Calculated properties

Formula & Space group & Functional & Density of states within about 0.4 eV of the Fermi level [states/eV per atom] \\
\hline
Ni2In3 & P-3m1 & BEEF-vdW & 0.346 \\